- ZnInSiN3 (No. 9): DFT-LDA computed energy gap 1.89 eV